DFT results

We ran r2SCAN meta-GGA on the (110) facet of Ag2Au5 in C2/c (9.3 Å film) and found that its density of states within about 0.2 eV of the Fermi level is 0.282 states/eV per atom.
We ran v2-sregTM on Co3Fe4 in R-3m and found that its density of states within about 0.2 eV of the Fermi level is 0.509 states/eV per atom, its spin polarisation near the Fermi level is -43.52 % and its largest spin moment on one atom is 2.788 μB.
When the (10-10) surface of Zr3Ti3Ge2Si in P-62m (18.2 Å film) is calculated with optPBE-vdW, the density of states within about 0.2 eV of the Fermi level is 0.815 states/eV per atom.
When a thin film exposing the (101) face of In2Pt (about 11 Å thick) is calculated with rev-vdW-DF2 (remark: doubtful), the density of states within about 0.2 eV of the Fermi level is 0.456 states/eV per atom.